First-principles data

Calculations on HF adsorbate on a clean NiSi(010) substrate, space group Pnma (No. 62, standard setting), b shortest (coverage 0.89 per nm², intact) with r²SCAN+rVV10 (remark: the thin slab distorts; the surface is metastable, as it has a lower form; at best metastable, as a reacted form is lower in r2SCAN+rVV10) yield a shortest adsorbate–surface F–Ni distance of 2.30 angstrom and a largest change in fluorine-hydrogen bond length on adsorption of 0.025 angstrom.